formula; symmetry; case; theory; remark; surface energy [J/m2]
LiHgI3; Cmc21; (110) face; r²SCAN+rVV10; -; 0.19
ordered InAs0.875P0.125; F-43m; (311) face; r²SCAN+rVV10; -; 0.86
Ir2ZrSi; Pnma; (210) surface; DFT (r2SCAN); -; 2.19
ordered Mg0.75Cd0.25Te; P-43m; (331) face; DFT (r2SCAN); -; 0.45
In2GeSe; I-42d; (001) surface; DFT (r2SCAN); -; 0.64
ordered Sr1.5Ca0.5NCl; Cm; (31-1) face; r²SCAN+rVV10; -; 0.61
In2Ga; C2/m; (310) surface; r²SCAN+rVV10; perhaps lowered by a distortion; 0.49
Rb2Sb4S7; P21/c; (10-2) face; r²SCAN+rVV10; -; 0.25
Mg6NiTe2; P-62m; (11-20) face; r²SCAN+rVV10; -; 0.51
Y2Tl3; P4/m; (210) face; DFT (r2SCAN); -; 0.79
Hf3TaRu4; P4/mmm; (118) face; DFT (r2SCAN); -; 2.59
PrNHCl; P63mc; (10-11) face; r²SCAN+rVV10; may be polar; 0.87
InAlSe3; P61; (11-20) face; r²SCAN+rVV10; -; 0.51
Ta3Sb; Pm-3n; (211) face; DFT (r2SCAN); -; 2.06
Ti3ON; Imm2; (103) face; DFT (r2SCAN); -; 1.60
NaCl-type MgSe; -; (100) face; DFT (r2SCAN); -; 0.40